crystal, system, functional, remark, ¹⁷O quadrupole coupling constant (C_Q) [MHz]
"a-InGaZnO4 (low density, 4.75 g/cc)", "O atom (bonded to 2 In and 1 Ga at 1.84 to 2.12 Å), melt-quench model no. 5, without defects", r²SCAN with semicore states, such values missed their lab check; a learned potential made the glass, 5.12